DFT results

formula	symmetry	system	functional	longest distance from Na to its first shell of neighbours [Å]	mean transverse strain [%]
thenardite (anhydrous sodium sulfate)	Fddd, #70	uniaxial strain ∥ [100]: +2%	LDA	2.440	-0.526